First-principles data

Ge migration along the O–Zn–O path (Zn replacing Si⁴⁺) at the Si(001)/SiO2 interface under -3.0% strain (model A, around site 8, Si–O–Si angles of 134° and 125°); PET-MAD (a learned potential); formation energy relative to the atom in crystalline Si -1.94 eV; migration barrier 2.89 eV
Σ3(112) grain boundary in Mo with O at interstitial site 2; PET-MAD (a learned potential); segregation energy per defect -1.67 eV; boundary energy -1.61 J/m²; excess volume 0.562 Å
As hopping along Si⁰-Ge(for Si³⁺)-O at a Si(110)/SiO2 interface, model A (entry 1: Si-Si 2.33 Å, Si-O-Si 125°) with charge -1; HSE06; formation energy relative to the atom in crystalline Si and a host with the same charge 2.66 eV; energy change in the hop -0.555 eV; migration barrier 0.504 eV
substitutional Se at the Ge site with 5 Ti and 1 Ge neighbours (site 1) on the amorphous side of the a-Ti0.50(Si,Ge)0.50/Si0.5Ge0.5 interface (wide sample 3); a tunnelling model on r2SCAN (VASP, unrelaxed); log10 of the contact resistivity in Ω cm² -9.02
Al diffusion path Ge–O–Si⁴⁺ across bridge 40 (∠Si–O–Si = 159°) in Si(111)/SiO2 interface model A with Ge substituting for Si³⁺; PET-MAD (a learned potential); energy change in the hop 1.61 eV; migration barrier 2.01 eV
phosphorus dopant replacing germanium at site 3 of atomic plane 5 (coordinated by 2 Ge and 2 Si) at the interface between Si0.5Ge0.5 and amorphous Ti0.50(Si,Ge)0.50, sample 22; HSE06 with spin–orbit coupling; segregation energy from the bulk -0.437 eV; shift of the electron barrier -0.886 eV
interfacial Si diffusion step in Si(111)/SiO2 model A (route Si³⁺–O–Si⁴⁺, across #1, θ(Si–O–Si) = 117°); PET-MAD (a learned potential); formation energy relative to the atom in crystalline Si 3.59 eV; energy change in the hop 0.241 eV
adsorbed oxygen on a single-layer Re skin on Tc(0001); r2SCAN (VASP, four layers); O adsorption energy at 1/4 ML -3.58 eV; O adsorption energy from 1/4 to 1/2 ML -3.51 eV; O adsorption energy from 1/2 to 1 ML -3.03 eV; change in work function at 1/4 ML 0.13 eV; upright O vibration at 1/4 ML 564 cm⁻¹
a-Zr0.50Si0.50/Si (contact sample 1, dopant: Sn_Si, plane 2, site 3, NN: 4 Si); r2SCAN (VASP, relaxed); segregation energy from the bulk -0.17 eV; shift of the electron barrier -0.0112 eV; volume added by the dopant 8.39 Å³
Σ = 7 (0001) twist boundary in ruthenium with O occupying interstice 1 and S replacing the Ru atom at the roomy site; PET-MAD (a learned potential, grain ang: 16, relaxed ang: 12); segregation energy per defect -1.32 eV; boundary energy 0.145 J/m²; excess volume 0.475 Å
a Σ17(410) grain boundary in Mo, second form, with C for its tight atom; LDA (Quantum ESPRESSO, on a learned potential's structure); segregation energy per defect -2.73 eV; boundary energy 1.16 J/m²
Σ19(116) grain boundary in W with Cl in hole 1 and Cl in hole 3 and its tight atom taken out; PET-MAD (a learned potential); segregation energy per defect -3.26 eV; boundary energy -0.985 J/m²; excess volume 1.50 Å
N migration along O-Si⁴⁺-O in a-SiO2 under +4.5% strain (model A, around site 59, Si-O-Si angles 133° and 174°); HSE06 (CP2K, on a learned potential's structure); formation energy relative to the atom in crystalline Si 2.69 eV; energy change in the hop 1.21 eV
As hopping along CH2(for O)-Si⁴⁺-O at a Si(111)/SiO2 interface, model D (around 31: Si-O-Si 153° and 164°); PET-MAD (a learned potential); formation energy relative to the atom in crystalline Si 3.67 eV; energy change in the hop 1.15 eV
SiCl2 insertion into H3Ge-SH; CCSD(T) at the basis limit; binding energy of the complex 39.74 kJ/mol; insertion barrier 33.10 kJ/mol; reaction energy -179.23 kJ/mol
O2 on (110)-oriented tungsten strained by +2%, with an oxygen adlayer of 1/4 monolayer; PET-MAD (a learned potential); O2 dissociation barrier 0.00 eV; O2 dissociative adsorption energy -9.48 eV